Computed values

| Compound | Space group | System | Theory | Remark | Result |
|---|---|---|---|---|---|
| In3Ga | I4/mmm | - | LDA | doubtful | mean Fermi velocity 13.95 10⁵ m/s |
| In2SnPb | I-4m2, tetragonal | under uniaxial strain of +2% in the [010] direction, other dimensions fixed | r2SCAN | - | density of states within about 0.2 eV of the Fermi level 0.521 states/eV per atom; energy relative to the unstrained cell 1.905 meV/atom; uniaxial stress, positive in tension 1.022 GPa |